Formula  Symmetry  System  Theory  Remark  E_surf [J m⁻²]
tetragonal HfZrBi(110) slab  I4mm, No. 107  13.2 Å film  PBEsol  -  1.3
tetragonal LaCuAuGe2(100) slab  I-4m2, No. 119  8.5 Å film  PBEsol  -  1.3
CdGa4Bi4S  R3m  (010) surface, 8.9 Å film  HISS  doubtful: it includes the strain energy of another functional's geometry  0.4
cubic RhNiZn2(110) slab  Fm-3m, No. 225  4.1 Å film  LDA  doubtful: it includes the strain energy of another functional's geometry  2.0